First-principles data

| formula | symmetry | system | theory | remark | result |
|---|---|---|---|---|---|
| monoclinic ZrO2 | P21/c | Ca on Zr's site next to N on O's site | HSE06 | - | spin magnetic moment in the +3 charge state 0 μB; spin magnetic moment in the +2 charge state 1 μB; spin magnetic moment in the +1 charge state 2 μB; spin magnetic moment in the -3 charge state 0 μB |
| diamond cubic silicon | Fd-3m, no. 227 | B–Al defect pair (B_Si–Al_Si) | HSE06 | - | spin magnetic moment in the 0 charge state 0 μB |
| rhombohedral lanthanum aluminate | - | H–H defect pair (H_i–H_i) | HSE06 | - | spin magnetic moment in the -2 charge state 0 μB |
| beta-Ga2O3 | C2/m | Hf on Ga's site next to a vacancy of O | HSE06 | Hf_Ga–v_O(+3) is lower with its parts further apart | spin magnetic moment in the +3 charge state 0 μB |